[PBEsol] β-silicon carbide, lithium on the silicon site (LiSi), -1 charge state with 2 unpaired e⁻ (remark: rough, as its electronic state depends on the k-points; sensitive to a small gap between the defect's levels): radial force constant of the shortest Li–C pair = 4.0 eV/Å², radial Li–C force constant kr (2nd closest neighbouring C atom) = 3.4 eV/Å², Li–C stretching force constant for the 3rd to 4th nearest C atoms = 2.3 eV/Å²